Task: estimate the r2SCAN result for a sheet of TaSSe (+2% uniaxial strain along a shortest lattice vector).
Answer: lowest zone-center optical phonon frequency (negative if imaginary) 158.7 cm-1

Q: What does HSE06 give for LaAsO4 (lanthanum arsenate) (space group No. 141) (-3% biaxial (001) strain at constant perpendicular cell length)?
A: The mean NN distance is 1.794 Å, the shortest La–neighbor distance in the first coordination shell is 2.365 Å and the longest La–neighbour distance in the first coordination sphere is 2.560 Å.

Q: What does r2SCAN give for Ni3CoSiGe (space group No. 156) (at a pressure of 3 GPa)?
A: The cell length a is 3.889 Å, the unit-cell parameter c is 4.960 Å, the density is 8.579 g/cm³, the mean NN distance is 2.313 Å, the shortest Co–neighbor distance in the first coordination shell is 2.436 Å and the longest Co–neighbour distance in the first coordination sphere is 2.616 Å.

Task: estimate the r2SCAN result for Ir2Zr3Si4 (space group No. 12).
Answer: E_form -0.97 eV per atom

Q: What does r2SCAN give for Au2Ti (space group No. 139)?
A: The density of states N(E) averaged over approximately EF ± 0.2 eV is 0.454 states/eV per atom, the Fermi-surface average of vF is 3.374 10⁵ m/s, the degree of spin polarisation around EF is 44.92 % and the largest atomic spin magnetic moment is 0.410 Bohr magnetons.

Task: estimate the PET-OMat-S (machine-learned potential) result for Tl5Ir2 (space group No. 15).
Answer: shear modulus (VRH average) 13.08 GPa, E_VRH 36.28 GPa, isotropic Poisson ratio (VRH) 0.387, polycrystalline longitudinal sound velocity 2.289 km/s, shear sound speed (polycrystalline) 0.982 km/s and θD^el 113.6 K

Q: What does PBEsol give for Ir3NiSi2 (space group I-42d)?
A: The volume is 14.1 Å³/atom.

Q: What does MACE-MPA-0 (machine-learned potential) give for Sn5MgTe6 (space group No. 12)?
A: The shear modulus (VRH average) is 20.09 GPa, the E_VRH is 50.84 GPa, the isotropic Poisson ratio (VRH) is 0.266, the polycrystalline longitudinal sound velocity is 3.237 km/s, the shear sound speed (polycrystalline) is 1.829 km/s and the θD^el is 191.0 K.

Task: estimate the PBEsol result for CdZnNaKSbP (space group No. 156).
Answer: onset of the high-absorption region (α ≥ 10/μm) 1.498 eV, reflectance (589 nm) 40.64 %, RI at 589 nm 4.148, imaginary part of the refractive index at 589 nm 1.204, RI at 193 nm 1.281 and imaginary part of the refractive index at 193 nm 1.836

Task: estimate the r2SCAN result for Co8Ru (space group No. 139).
Answer: density of states N(E) averaged over approximately EF ± 0.2 eV 0.710 states/eV per atom, degree of spin polarisation around EF -50.60 % and largest atomic spin magnetic moment 1.896 Bohr magnetons

Task: estimate the PBEsol result for Al3Ga4P6As (space group No. 160).
Answer: hole effective mass mh* harmonically averaged over directions 0.316 m₀

Task: estimate the SG4 result for Ti3S5Te (space group No. 157) (same cell size and shape as Hf3S5Te).
Answer: calculated minimum direct band gap 0.304 eV